Computed values

AgInSiSe4 (I-4) | r2SCAN | formation energy: -0.54 eV/atom
CoCuAl3 (R3m, no. 160) | SevenNet-l3i5 (machine-learned potential) | formation energy: 0.01 eV/atom
BaSb2B2O7 (R32, no. 155) | AM05 (remark: doubtful: it includes the strain energy of another functional's geometry) | formation energy: -2.08 eV/atom
Ag2Te2Se (C2/m, no. 12) | PBEsol | formation energy: 0.03 eV/atom
Ta3Mo (P2_1/m, no. 11) | HSE06 (remark: doubtful: it includes the strain energy of another functional's geometry) | formation energy: -0.13 eV/atom
Y3LuCu4C4 (I-42m) | r2SCAN | formation energy: -0.32 eV/atom
Ba4Ga6Al8SiGe (I-42m, no. 121) | PBEsol | formation energy: -0.39 eV/atom
Pt2B (Pnnm, no. 58) | PET-OMat-S (machine-learned potential) | formation energy: -0.26 eV/atom
RbK2Cl3 (Immm, no. 71) | TPSS (remark: doubtful: it includes the strain energy of another functional's geometry) | formation energy: -1.99 eV/atom
InGa2Al2B3P8 (P2) | LDA (remark: doubtful: it includes the strain energy of another functional's geometry) | formation energy: -0.21 eV/atom
Hf5RuZn4 (P4/mmm, no. 123) | WC | formation energy: -0.32 eV/atom
Ti5VGa6 (Immm, no. 71) | PET-OMat-S (machine-learned potential) | formation energy: -0.43 eV/atom
Sr5N2Se2 (C2/m) | PBEsol | formation energy: -1.21 eV/atom
Ta3Nb2Fe (Cmmm, no. 65) | PBEsol | formation energy: -0.01 eV/atom
Mg8LaSb6 (R-3) | PET-OMat-S (machine-learned potential) | formation energy: -0.47 eV/atom
Mn8Fe3NiAs4 (P-43m, no. 215) | PBEsol (remark: doubtful) | formation energy: -0.11 eV/atom
HfCuGa (P-62m, no. 189) | r2SCAN | formation energy: -0.43 eV/atom
MnCoNiSe3 (P21/m), sheet, 1 layer | rVV10 (remark: doubtful) | formation energy: -0.17 eV/atom
Mg2Pd4Pt2B (I4/mmm) | r2SCAN | formation energy: -0.66 eV/atom
Mg2Ag2BiSb (Imma, no. 74) | PBEsol | formation energy: -0.18 eV/atom
V2NiSi2 (C2/m, no. 12) | HSE06 (remark: doubtful: it includes the strain energy of another functional's geometry) | formation energy: -0.54 eV/atom
AgAuSn8 (C222) | r2SCAN | formation energy: 0.08 eV/atom
Zr4CoRu3Si4 (P-1, no. 2) | BEEF-vdW (remark: doubtful: it includes the strain energy of another functional's geometry) | formation energy: -0.84 eV/atom
ZrNbVGe6 (P2) | PET-OMat-S (machine-learned potential) | formation energy: -0.33 eV/atom